DFT results

When MgCoF6 [R-3] is calculated with r2SCAN+U, the mean force-constant self-term for Mg is 159 N/m, the mean force-constant self-term for Co is 724 N/m and the mean force-constant self-term for F is 162 N/m.

When n-type conduction in HgCdSe<sub>2</sub> [No. 31] is calculated with r2SCAN with spin–orbit coupling (remark: The undoped crystal's own electrons and holes change the coefficient by 10 μV/K or more up to 10¹⁸ per cm³ at 600 K and up to 10¹⁹ at 900 K, and the second set's often at heavier doping and lower temperature too. Those values hang on the gap, and on giving electrons and holes the same relaxation time. r2SCAN usually makes a gap too narrow. HSE06 gives these bands a gap of 0.56 eV), the peak τ-scaled power factor σS²/τ at room temperature is 0.55 ×10¹⁰ W/(m K² s), the peak τ-scaled power factor σS²/τ at 600 K is 1.9 ×10¹⁰ W/(m K² s) and the peak τ-scaled power factor σS²/τ at 900 K is 3.9 ×10¹⁰ W/(m K² s).

We ran r2SCAN+rVV10 on Ba<sub>3</sub>SrS<sub>4</sub> [No. 65] and found that its formation energy relative to the convex hull is 15 meV/atom, its E<sub>coh</sub> per atom is 5.06 eV per atom and its density is 4.16 g/cm3.

When valence-band holes in CaAu<sub>2</sub>SnS<sub>4</sub> [No. 23] is calculated with HSE06 with spin–orbit coupling, the Seebeck coefficient at 600 K and a carrier concentration of 1e+18 cm⁻³ is 534 μV K⁻¹, the Seebeck coefficient at 600 K and a carrier concentration of 1e+19 cm⁻³ is 337 μV K⁻¹, the Seebeck coefficient at 600 K and a carrier concentration of 1e+20 cm⁻³ is 154 μV K⁻¹ and the Seebeck coefficient at 600 K and a carrier concentration of 1e+21 cm⁻³ is 47 μV K⁻¹.